Calculated properties

Compound, Space group, Case, Method, Theoretical band gap [eV]
Ga4Al2P3As3, Pm, -, GW (G₀W₀@PBE), 1.70
Fe2CrCSn, P4/mmm, -2% biaxial strain in the (001) plane, r2SCAN+SOC, 0.00